First-principles data

HSE06 gives CdCu2SiTeSe3 (No. 8) a ΔHf of -0.46 eV per atom.

r2SCAN+rVV10 gives cubic antiperovskite Ca3PN a theoretical density of 2.67 g cm⁻³, a formation energy ΔEcp relative to the most competing phases of 26 meV atom⁻¹ and a cohesive energy per atom of 4.25 eV per atom.

r2SCAN predicts that MnDyGe (No. 62) (remark: 4f moments left out) has a maximum local magnetic moment of 3.78 Bohr magnetons, a saturation magnetisation μ_0M_s of 0.00 T, a magnitude of the spin polarisation of the Fermi-level density of states of 0.00 % and a magnetic energy difference ΔE = E_other − EFM (lowest-energy other order) of -80 meV per magnetic atom.

HSE06 gives Cu2BaO2 (No. 141) a largest principal value of the lattice thermal conductivity tensor at 300 K (HSE06, phonon BTE) of 2.79 W/m-K.